{"formula": "TiNi2", "sg": "Fd-3m", "xc": "WC", "mean atomic volume [A^3/atom]": 12}
{"formula": "LaLuZrGa₂", "sg": "I-4m2", "xc": "optB88-vdW", "mean atomic volume [A^3/atom]": 25}